Simulation summary

| formula | space group | case | functional | remark | theoretical largest energy gap near the Fermi level [eV] | net spin magnetisation per cell [Bohr magnetons] | maximum site-projected spin moment [Bohr magnetons] |
|---|---|---|---|---|---|---|---|
| ScInAl2N4 | Pmm2, #25 | Cd substituting for Al (Cd(Al)) (site 1 of 2), 1 out of 8 | M08-HX | doubtful: the k-mesh, or the interpolation on it, may be too coarse | 3.223 | 0.250 | 0.027 |